[LAK on r2SCAN geometries] InGaZnO₄ in the amorphous state, In atom (bonded to 5 O at 2.12 to 2.20 Å), defect-free, quenched sample 3 (remark: such values missed their lab check, which had only other elements; a learned potential made the glass): ¹¹⁵In nuclear quadrupole coupling constant (C_Q) = 217 MHz